r2SCAN predicts that the neutral Zr vacancy in Zr3TaTe8 in No. 166 (24-atom cell, from the pure elements) (remark: doubtful: it includes the strain energy of another functional's geometry) has a formation energy E_f of 4.7 eV.
PBEsol gives a neutral O interstitial in BaAg2Al2 in P4/nmm (30-atom cell) an electronic density of states near the Fermi level (within about 0.4 eV) of 0.518 states/eV per atom.